First-principles data

According to optB88-vdW, Pt2AgGa2 [P4/mbm] (remark: doubtful: it includes the strain energy of another functional's geometry) has a ΔHf of -0.41 eV atom⁻¹.
At the r2SCAN+SOC level, rhombohedral Ti₂Se₃ [R-3c] (remark: doubtful: it includes the strain energy of another functional's geometry) shows a ΔHf of -1.31 eV atom⁻¹.
At the r2SCAN level, monoclinic CuNiZn₂Ge [P2/m] shows a ΔHf of -0.12 eV atom⁻¹.
At the r2SCAN level, Al3GaSb2As2 [Amm2] shows a ΔHf of -0.32 eV atom⁻¹.
According to SevenNet-0 (machine-learned potential), tetragonal ordered Ta₀.₈Nb₀.₂Mo [P4/mmm] has a ΔHf of -0.29 eV atom⁻¹.
At the PBEsol level, rhombohedral Ni₃Se₂ [R32] shows a ΔHf of -0.30 eV atom⁻¹. In experiments on it, the formation enthalpy is -179.5 kJ/mol (298.15 K, direct reaction calorimetry).
According to r2SCAN, tetragonal Sc₃Se [I-4] has a ΔHf of -0.85 eV atom⁻¹.
According to MACE-MPA-0 (machine-learned potential), orthorhombic SrSn₂Te₃ [Immm] has a ΔHf of -0.76 eV atom⁻¹.
At the PET-MAD-S 1.6+D3(BJ) (machine-learned potential) level, a sheet of HfTiS4 [C2/m] (1 layer) shows a ΔHf of -1.65 eV atom⁻¹.
According to LDA, tetragonal MnNi₄Si₆ [I-42m] (remark: doubtful: it includes the strain energy of another functional's geometry) has a ΔHf of -0.25 eV atom⁻¹.
At the r2SCAN level, AuInSn [F-43m] shows a ΔHf of -0.19 eV atom⁻¹.
At the r2SCAN level, orthorhombic Ti₅Pd [Cmmm] shows a ΔHf of -0.18 eV atom⁻¹.
According to LDA, orthorhombic Na₃BaCa₂Sb₂Bi [Amm2] (remark: doubtful: it includes the strain energy of another functional's geometry) has a ΔHf of -0.85 eV atom⁻¹.
According to MS-B86bl, RbLi2F3 [I4/mmm] (remark: doubtful: it includes the strain energy of another functional's geometry) has a ΔHf of -2.71 eV atom⁻¹.
At the PET-OMAD-S (machine-learned potential) level, monoclinic Na₂LiCa₆N₃Se₃ [C2/m] shows a ΔHf of -1.16 eV atom⁻¹.
According to rVV10, a sheet of InGa5Se2S4 [Cm] (1 layer) has a ΔHf of -0.59 eV atom⁻¹.
According to r2SCAN+rVV10, orthorhombic Ni₂GaGe₂ [Pmmn] has a ΔHf of -0.20 eV atom⁻¹.
According to HSE06, trigonal SrCaAu₂Zn₂ [P-3m1] (remark: doubtful: it includes the strain energy of another functional's geometry) has a ΔHf of -0.56 eV atom⁻¹.
At the LDA level, a 2D sheet of tetragonal AcSbOSe₂ [P4/nmm] (1 layer thick) shows a ΔHf of -1.72 eV atom⁻¹.
According to PBEsol, orthorhombic MnFeB₃ [Cmcm] has a ΔHf of -0.39 eV atom⁻¹.
According to PBEsol, monoclinic PtPd₃P [C2/m] has a ΔHf of -0.42 eV atom⁻¹.
According to PBEsol, hexagonal Fe₆Ga₂B [P-62m] has a ΔHf of -0.20 eV atom⁻¹.
According to SevenNet-0+D3(BJ) (machine-learned potential), monoclinic Na₅HF₄ [C2/m] has a ΔHf of -2.27 eV atom⁻¹.
According to PBEsol+D3(BJ), triclinic Au₄C₆Se₅S [P1] (remark: doubtful: it includes the strain energy of another functional's geometry) has a ΔHf of 0.42 eV atom⁻¹.